Simulation summary

We ran r2SCAN meta-GGA on a neutral tungsten antisite on the iridium site (WIr) in IrWO₆ in P4/mmm (32-atom supercell) and found that its density of states within about 0.4 eV of the Fermi energy is 0.367 states/eV per atom. We ran DFT (PBE) on cubic silicon diarsenide and found that its density of states within about 0.4 eV of the Fermi energy is 0.230 states/eV per atom. When a germanium dopant on an arsenic site (GeAs) in AlInAsSb in R3m (substitution level 1/7) is calculated with r2SCAN meta-GGA, the density of states within about 0.4 eV of the Fermi energy is 0.127 states/eV per atom. We ran DFT (PBE) on iridium ditelluride in Pa3̄ and found that its density of states within about 0.4 eV of the Fermi energy is 0.670 states/eV per atom.